1. bare (111) face of Cu2O, surface Cu atom (bonded to 2 H and O, and to C of the adsorbate; 0.6 Å below the adsorbate-free surface's top heavy atom) beside reacted AlMe2(OiPr) (split into C4H10AlO (on Cu and O) and CH3 (on O)), coverage 0.81 per nm²: r2SCAN ΔSCF on r2SCAN+rVV10 geometries (remark: its lab check passed, but had no case like this; another termination may be more stable; the surface is metastable, as it has a lower form; includes a rearrangement of the slab; other products may be lower; less sure for a transition metal in a compound) Cu 2p3/2 BE shift from the substrate signal 0.63 eV, initial-state Cu 2p3/2 chemical shift referenced to the substrate signal 0.07 eV, final-state (screening) contribution to the Cu 2p3/2 binding energy shift from the substrate line 0.56 eV